Calculated properties

TaMoS2Se2, sheet, +1% uniaxial strain along a shortest lattice vector; r2SCAN; electronic DOS in a window of about ±0.2 eV centered on the Fermi energy 0.437 states/eV per atom; ΔE vs. the undeformed cell 1.124 meV atom⁻¹; 2D uniaxial stress σ (positive in tension) 1.094 N/m
Hf3Mn2Pd (space group No. 123), +2% biaxial strain parallel to (110); LDA; electronic DOS in a window of about ±0.2 eV centered on the Fermi energy 0.619 states/eV per atom